Computed values

r2SCAN+SOC run on MgCdTe2 (P3m1, No. 156), p-type carriers finished: Seebeck coefficient at 600 K (doping 1e+18 per cm³) = 573 μV/K, Seebeck coefficient at 600 K (doping 1e+19 per cm³) = 378 μV/K, Seebeck coefficient at 600 K (doping 1e+20 per cm³) = 203 μV/K, Seebeck coefficient at 600 K (doping 1e+21 per cm³) = 66 μV/K